Calculated properties

- rutile hafnium oxide: HSE06+BSE E$_{b}$ (lowest direct exciton) 0.543 eV, RI at 589 nm (incl. excitons) 2.110; vs measured: HfO2 (phase not stated): refractive index 1.95 (infrared)